Simulation summary

1. TiWTa4Al18 (Cmmm): GGA-PBEsol density 6.468 g/cm³, mean distance to the nearest neighbour 2.686 Å, lattice constant a 8.471 Å, lattice constant b 16.18 Å, lattice constant c 5.398 Å, mean distance from Ti to its 12 nearest neighbours 2.789 Å
2. K4Ag2SbAs (Amm2): GGA-PBE density 3.559 g/cm³, mean distance to the nearest neighbour 3.050 Å, lattice constant a 6.273 Å, lattice constant b 10.38 Å, lattice constant c 8.147 Å, mean distance from As to its 2 nearest neighbours 2.564 Å
3. Fe3Ni5 (Amm2): GGA-PBEsol density 8.971 g/cm³, mean distance to the nearest neighbour 2.443 Å, lattice constant a 4.033 Å, lattice constant b 4.923 Å, lattice constant c 8.595 Å, mean distance from Ni to its 12 nearest neighbours 2.470 Å
4. Ir4AlGa3 (Im-3m): GGA-PBEsol density 15.24 g/cm³, mean distance to the nearest neighbour 2.610 Å, lattice constant a 6.027 Å, mean distance from Ga to its 8 nearest neighbours 2.610 Å, mean distance from Al to its 8 nearest neighbours 2.610 Å
5. HfNbB4 (Immm): GGA-PBEsol density 9.263 g/cm³, mean distance to the nearest neighbour 2.013 Å, lattice constant a 3.113 Å, lattice constant b 5.382 Å, lattice constant c 6.732 Å, mean distance from Hf to its 12 nearest neighbours 2.462 Å
6. Mg2SnZn9O12 (P31m): GGA-PBEsol density 5.317 g/cm³, mean distance to the nearest neighbour 1.986 Å, lattice constant a 5.676 Å, lattice constant c 10.61 Å, mean distance from Mg to its 4 nearest neighbours 1.986 Å, mean distance from Sn to its 4 nearest neighbours 2.226 Å
7. InGaAlAsSb2 (C222): r²SCAN density 6.282 g/cm³, mean distance to the nearest neighbour 2.743 Å, lattice constant a 7.686 Å, lattice constant b 23.23 Å, lattice constant c 3.139 Å, mean distance from In to its 6 nearest neighbours 2.989 Å
8. BaCaRu2O6 (Fm-3m): GGA-PBE density 6.261 g/cm³, mean distance to the nearest neighbour 2.155 Å, lattice constant a 7.961 Å, mean distance from Ba to its 12 nearest neighbours 2.814 Å, mean distance from Ca to its 12 nearest neighbours 2.814 Å
9. In4AlP4As (Cm): r²SCAN density 4.541 g/cm³, mean distance to the nearest neighbour 2.490 Å, lattice constant a 13.74 Å, lattice constant b 4.134 Å, lattice constant c 10.13 Å, β of the conventional cell 119.5 °
10. In2Al3As5 (Imm2): GGA-PBEsol density 4.587 g/cm³, mean distance to the nearest neighbour 2.485 Å, lattice constant a 4.123 Å, lattice constant b 20.65 Å, lattice constant c 5.827 Å, mean distance from As to its 4 nearest neighbours 2.528 Å
11. Sn2SiGeO8 (Immm): GGA-PBEsol density 6.222 g/cm³, mean distance to the nearest neighbour 1.863 Å, lattice constant a 6.019 Å, lattice constant b 6.367 Å, lattice constant c 6.492 Å, mean distance from Si to its 6 nearest neighbours 1.832 Å
12. chalcopyrite CdGeAs2 (I-42d): GGA-PBEsol density 5.568 g/cm³, mean distance to the nearest neighbour 2.491 Å, lattice constant a 5.943 Å, lattice constant c 11.31 Å, mean distance from Ge to its 4 nearest neighbours 2.447 Å; vs lab value: density = 5.6 g/cm³ (chalcopyrite, 298 K, crystalline), a = 5.943 Å
13. PtTeSe (P3m1): PBE+D3(BJ) density 10.20 g/cm³, mean distance to the nearest neighbour 2.610 Å, mean distance from Se to its 3 nearest neighbours 2.587 Å, mean distance from Te to its 3 nearest neighbours 2.655 Å
14. Sb2STe2 (P21/m): GGA-PBE density 5.336 g/cm³, mean distance to the nearest neighbour 2.773 Å, lattice constant a 7.310 Å, lattice constant b 4.211 Å, lattice constant c 10.99 Å, β of the conventional cell 102.4 °
15. PdPtS2 (I4122): r²SCAN density 8.094 g/cm³, mean distance to the nearest neighbour 2.324 Å, lattice constant a 4.942 Å, lattice constant c 12.29 Å, mean distance from Pt to its 4 nearest neighbours 2.322 Å, mean distance from Pd to its 4 nearest neighbours 2.330 Å
16. YSc3AlGaN6 (C2): GGA-PBE density 4.857 g/cm³, mean distance to the nearest neighbour 2.116 Å, lattice constant a 5.426 Å, lattice constant b 9.761 Å, lattice constant c 5.438 Å, β of the conventional cell 106.2 °
17. VMoWNbO8 (Pmmm): r²SCAN (remark: doubtful) density 6.978 g/cm³, mean distance to the nearest neighbour 1.965 Å, lattice constant a 2.792 Å, lattice constant b 6.813 Å, lattice constant c 6.899 Å, mean distance from W to its 6 nearest neighbours 1.997 Å
18. Sr2PrSbO6 (Fm-3m): GGA-PBEsol density 5.856 g/cm³, mean distance to the nearest neighbour 2.219 Å, lattice constant a 8.460 Å, mean distance from Sr to its 12 nearest neighbours 2.994 Å; vs lab value: Sr2PrSbO6 (tetragonal): density = 6.02 g/cm³
19. Ag4Zn2Si2S5O3 (P1): r²SCAN density 4.828 g/cm³, mean distance to the nearest neighbour 2.018 Å, lattice constant a 6.031 Å, lattice constant b 6.168 Å, lattice constant c 7.673 Å, mean distance from O to its nearest neighbour 1.620 Å
20. ZnIn3Se3S (Pm-3m): r²SCAN density 6.170 g/cm³, mean distance to the nearest neighbour 2.837 Å, lattice constant a 5.674 Å, mean distance from In to its 6 nearest neighbours 2.837 Å, mean distance from Zn to its 6 nearest neighbours 2.837 Å
21. AlInGaB3N3P3 (P3): GGA-PBE density 4.182 g/cm³, mean distance to the nearest neighbour 1.798 Å, lattice constant a 5.630 Å, lattice constant c 5.481 Å, mean distance from Al to its 3 nearest neighbours 1.888 Å, mean distance from In to its 3 nearest neighbours 2.190 Å
22. Ti3InO6 (R3): GGA-PBE density 5.191 g/cm³, mean distance to the nearest neighbour 2.021 Å, lattice constant a 5.249 Å, lattice constant c 14.26 Å, mean distance from In to its 6 nearest neighbours 2.232 Å, mean distance from Ti to its 6 nearest neighbours 2.072 Å
23. Ga4SbAs2P (P-42m): r²SCAN density 5.128 g/cm³, mean distance to the nearest neighbour 2.446 Å, lattice constant a 5.734 Å, lattice constant c 5.725 Å, mean distance from As to its 4 nearest neighbours 2.472 Å, mean distance from Sb to its 4 nearest neighbours 2.580 Å
24. Cs6CuAgO2 (P-6m2): r²SCAN density 4.132 g/cm³, mean distance to the nearest neighbour 3.065 Å, lattice constant a 8.041 Å, lattice constant c 7.182 Å, mean distance from Ag to its 12 nearest neighbours 4.188 Å, mean distance from Cu to its 12 nearest neighbours 4.188 Å
25. Al6As5P (Cm): GGA-PBEsol density 3.493 g/cm³, mean distance to the nearest neighbour 2.422 Å, lattice constant a 6.913 Å, lattice constant b 11.97 Å, lattice constant c 6.913 Å, β of the conventional cell 109.5 °
26. Ga4AlIn3P8 (Pm): GGA-PBEsol density 4.234 g/cm³, mean distance to the nearest neighbour 2.395 Å, lattice constant a 7.924 Å, lattice constant b 3.958 Å, lattice constant c 11.23 Å, β of the conventional cell 90.03 °
27. GaScO3 (R-3): GGA-PBEsol density 5.098 g/cm³, mean distance to the nearest neighbour 1.968 Å, lattice constant a 5.157 Å, lattice constant c 13.80 Å, mean distance from Sc to its 6 nearest neighbours 2.113 Å
28. Ta2As3P (C2/m): GGA-PBE density 9.595 g/cm³, mean distance to the nearest neighbour 2.585 Å, lattice constant a 9.301 Å, lattice constant b 3.380 Å, lattice constant c 13.71 Å, β of the conventional cell 97.23 °
29. Si3C2Sn (Cmc21): GGA-PBEsol density 4.537 g/cm³, mean distance to the nearest neighbour 2.011 Å, lattice constant a 3.097 Å, lattice constant b 18.34 Å, lattice constant c 5.848 Å, mean distance from Sn to its 4 nearest neighbours 2.603 Å
30. YNi2Pt3 (Cmmm): GGA-PBEsol density 13.84 g/cm³, mean distance to the nearest neighbour 2.587 Å, lattice constant a 4.940 Å, lattice constant b 9.067 Å, lattice constant c 4.240 Å, mean distance from Ni to its 6 nearest neighbours 2.516 Å
31. CdCoC2O6 (R-3): r²SCAN density 4.671 g/cm³, mean distance to the nearest neighbour 1.473 Å, lattice constant a 4.806 Å, lattice constant c 15.53 Å, mean distance from Cd to its 6 nearest neighbours 2.311 Å, mean distance from Co to its 6 nearest neighbours 2.093 Å
32. LaNdB8C4 (I4/mmm): DFT-LDA (remark: not the ground state) density 5.511 g/cm³, mean distance to the nearest neighbour 1.748 Å, lattice constant a 5.844 Å, lattice constant c 7.370 Å, mean distance from La to its 24 nearest neighbours 2.926 Å, mean distance from Nd to its 24 nearest neighbours 2.926 Å